DFT results

Q: What does optB88-vdW//rev-vdW-DF2 give for the reaction SiH2I2* → SiHI2* + H* on Ru/Si-terminated CsCl-type RuSi(110) precovered with 3.1 PF3 per nm² (0.97 nm² cell) (remark: the same calculation in rev-vdW-DF2 missed its lab check on clean surfaces' barriers; the clean surface's value is doubtful)?
A: The coverage-induced shift of the transition-state energy from its clean-surface value, both relative to the gas phase is 0.71 eV.

Task: estimate the optB88-vdW//rev-vdW-DF2 result for the surface reaction Al(C2H5)Cl2* → Al(C2H5)Cl* + Cl* over η2-CuAl(001) (Al/Cu termination, b < c < a setting) (remark: this method puts whole depositions too far uphill).
Answer: energy of reaction with all species adsorbed separately 0.18 eV

Task: estimate the DFT-r2SCAN result for Ir(i) diffusion in Hf in P63/mmc, No. 194 (remark: not checked against measurements; a lower path may be missing; activation energies built on it missed their lab check).
Answer: Em (3D) 0.16 eV

Q: What does ωB97M-V//r²SCAN+rVV10 give for the reaction Si-H* + Sn(NMe2)4 → Si-Sn(NMe2)3* + HNMe2 (ligand exchange on a hydrogen-ended surface) on H-terminated Si0.5Ge0.5(100)-(2×1) with one H per dimer atom (1.22 nm² supercell) (remark: not checked against measurements; includes a rearrangement after desorption; one random arrangement of the alloy; the saddle may be that of another motion)?
A: The overall barrier height, largest energy difference between any state and a later, higher one, counting desorption is 0.76 eV.